HfNbCS in P-6m2; GGA-PBEsol; formation energy from the elements: -1.2 eV/atom
ScRuGa in Imma; HISS; mean density of states in a window of roughly ±0.4 eV centred on E_F: 0.430 states/eV per atom
ordered AlSb0.5As0.5 in Cmmm, m/n superlattice, m = 1, n = 1; LDA; formation energy from the elements: -0.2 eV/atom
VGeO2 in R-3m; PET-OMat-S (machine-learned potential); isotropic shear modulus μ (Hill approximation): 40.02 GPa; Young's modulus (Voigt–Reuss–Hill average): 108.4 GPa; elastic stiffness coefficient c11: 170.0 GPa; elastic stiffness coefficient c12: 111.7 GPa; elastic stiffness coefficient c13: 66.47 GPa; elastic stiffness coefficient c33: 301.5 GPa
ordered BiSeI0.5Cl0.5 in P3m1, m/n superlattice, m = 2, n = 2; HSE06+D3(BJ); atomic volume: 30 Å³ per atom
TaAs in Pnma; rSCAN; mean density of states in a window of roughly ±0.4 eV centred on E_F: 0.365 states/eV per atom
Sc3PS2 in Immm; PET-OMat-S (machine-learned potential); incompressibility: 95 GPa
ordered Mg0.75Zn0.25Se in P-43m; PBEsol+D3(BJ); directionally averaged hole effective mass (harmonic mean): 0.400 m0
Ta2NiIrP2 in Pmn21, m/n superlattice, m = 2, n = 2; r²SCAN; average bond length from Ni to its 12 closest atoms: 2.666 Å
CoPt2NiAl4 in Pmmm; rVV10; atomic volume: 14 Å³ per atom
YHoGa4 in F-43m, m/n superlattice, m = 1, n = 1; r2SCAN+SOC; mean density of states in a window of roughly ±0.4 eV centred on E_F: 0.666 states/eV per atom; maximum local spin moment: 3.805 μ_B; highest atom-resolved orbital moment m_L in absolute value: 1.145 μ_B
ordered Hg0.75Zn0.25Se0.25S0.25Te0.5 in P3m1, m/n superlattice, m = 3, n = 3; MACE-MPA-0+D3(BJ) (machine-learned potential); atomic volume: 30 Å³ per atom